Crystal; Space group; System; Theory; Remark; Result
FeMo2Ni2; C2/m; -; DFT (PBE); not the ground state; average volume per atom 13 Å^3/atom
HfO14SnTi2Y4; C2/m; -; TPSS; doubtful; mh* (harmonic average over directions) 1.141 m_e
As2S3; -; sheet; DFT (PBEsol); -; ionization potential (IP) 5.7 eV
ordered Hf0.5Zr0.5O2(100) slab; P21; 10.1 Å thick film; DFT (PBEsol); -; "mean nearest-neighbour (NN) spacing 2.027 Å; film thickness (nucleus to nucleus) 9.241 Å; minimum distance between any two atoms 1.939 Å"
Ag5Cd3Zn8; Pm-3m; -; DFT (PBEsol); -; "ρ_calc 9.154 g/cm³; mean nearest-neighbour (NN) spacing 2.712 Å; lattice parameter a 6.332 Å; mean bond length at the Ag site for 8-fold coordination 2.730 Å; mean bond length at the Cd site for 8-fold coordination 2.762 Å"
GeSeSn4Te4(11-20) slab; R3m; 4.3 Å thick film; WC; -; electron affinity (EA) 3.7 eV
AuMg5(10-10) slab; R32; 7.7 Å thick film; r2SCAN meta-GGA; doubtful: it includes the strain energy of another functional's geometry; E_surf 0.7 J/m2
tetragonal silicon disulfide(110) slab; -; 13.4 Å thick film; DFT (PBE); -; electron affinity (EA) 4.3 eV